crystal  system  functional  remark  ¹¹⁵In NQCC (C_Q) [MHz]
InGaZnO4 (amorphous)  In atom (bonded to 5 O; 3.98 Å from the defect) at interstitial H (charge -1; as a hydroxyl; nearest metals Zn at 2.4 Å, Ga at 2.4 Å, Zn at 2.5 Å, In at 2.7 Å and In at 2.8 Å)  HSE06 on r2SCAN geometries  such values missed their lab check, which had only other elements; a learned potential made the glass; metals trap two of the electrons, and in HSE06 such forms are almost never as stable as charge +1  249